First-principles data

Within r2SCAN on r2SCAN+rVV10 geometries, a surface Zn atom (bonded to 3 O, and to 3 F of the adsorbate; 1.5 Å below the adsorbate-free surface's top heavy atom) beside reacted MoF6 (turned into F6MoO (with O from the slab, on Zn)) on hydroxylated wurtzite ZnO(10-10) (OH_t 3.0 nm⁻², OH_br 3.0 nm⁻², H2O 3.0 nm⁻²) (at a coverage of 0.75/nm²) (remark: other products may be lower) is found to have a net Bader charge of the zinc atom in the ground state of 1.39 e and a Bader charge of Zn with the core hole (hole charge included) of 2.01 e.